Calculated properties

## underdense amorphous InGaZnO$_{4}$ of density 5.53 g/cm³, O atom (bonded to 1 In, 1 Ga and 2 Zn at 1.90 to 2.22 Å), defect-free quenched configuration #4
LAK on r2SCAN geometries results
remark: such values missed their lab check; a learned potential made the glass
¹⁷O quadrupole coupling C_Q (eQV_zz/h): 2.83 MHz